DFT results

Within PBEsol+DMFT, rhombohedral Al2Mo3W3 (R32, rhombohedral) (remark: doubtful: differences from other cells or methods may come from unequal k-meshes, smearings or other settings) is found to have a quasiparticle mass enhancement of 1.052.